compound & space group & theory & result \\
\hline
zinc-blende AlAs & F-43m & PBEsol, with HSE06's band energies & momentum relaxation time τ_m for holes 67 fs; μ_h (best axis, full matrix elements) 210 cm2/V·s; magnitude of the Seebeck coefficient at a hole concentration of 10¹⁸ cm⁻³ in that model 420 uV/K; density of states effective mass m*_d of holes from HSE06 bands 0.91 m₀; electron mobility weighted by the density-of-states effective mass to the power 3/2 320 cm2/V·s; hole weighted mobility μ_w (mobility × DOS mass^(3/2)) 180 cm2/V·s \\
rock-salt BaO & Fm-3m & PBEsol, with HSE06's band energies & momentum relaxation time τ_m for holes 6 fs; μ_h (best axis, full matrix elements) 11 cm2/V·s; magnitude of the Seebeck coefficient at a hole concentration of 10¹⁸ cm⁻³ in that model 590 uV/K; density of states effective mass m*_d of holes from HSE06 bands 3.14 m₀; electron mobility weighted by the density-of-states effective mass to the power 3/2 56 cm2/V·s; hole weighted mobility μ_w (mobility × DOS mass^(3/2)) 62 cm2/V·s \\
CaIn2P2 & P6_3/mmc & PBEsol, with HSE06's band energies & momentum relaxation time τ_m for holes 45 fs; c-axis hole mobility (tetragonal, trigonal or hexagonal crystal) 710 cm2/V·s; μ_h (best axis, full matrix elements) 710 cm2/V·s; magnitude of the Seebeck coefficient at a hole concentration of 10¹⁸ cm⁻³ in that model 320 uV/K; density of states effective mass m*_d of holes from HSE06 bands 0.39 m₀; electron mobility perpendicular to the c axis in a tetragonal, trigonal or hexagonal crystal 330 cm2/V·s \\
arsenopyrite-type AsRuS & - & PBEsol, with HSE06's band energies & momentum relaxation time τ_m for holes 48 fs; μ_h (best axis, full matrix elements) 140 cm2/V·s; magnitude of the Seebeck coefficient at a hole concentration of 10¹⁸ cm⁻³ in that model 500 uV/K; density of states effective mass m*_d of holes from HSE06 bands 1.74 m₀; hole weighted mobility μ_w (mobility × DOS mass^(3/2)) 220 cm2/V·s \\